First-principles data

Compound  Case  Method  Remark  log10(r_net / s⁻¹) per site at 250 °C, competing reactions neglected  log10(r_net / s⁻¹) per site at 400 °C, competing reactions neglected  log10(r_net / s⁻¹) per site at 550 °C, competing reactions neglected
bare Mo(110)  reaction [C8H18O3P]* + MoO2Cl2 → Cl* + [C8H18O3P]MoO2Cl* at a full inhibitor layer of octylphosphonic acid (bound by OctPO3H2 → PC8H18O3* + ½ H2; 5.9 per nm²), 1.54 nm² cell, gas at 10 Pa  transition-state theory on rev-vdW-DF2//r2SCAN+rVV10  not checked against measurements; a structure isn't fully relaxed; from a constrained structure, not a true saddle; its electronic state is in doubt; the final products' energy is unknown; with estimated vibrations  -44.1  -34.6  -28.4